First-principles data

CaCu5-type LaNi5, Zn_Ni (6-fold site), Zn doping level: 10%; GGA-PBEsol; spin polarisation in the vicinity of the Fermi level -11.95 %; total spin moment per cell 1.04 Bohr magnetons; largest on-site spin moment 0.171 Bohr magnetons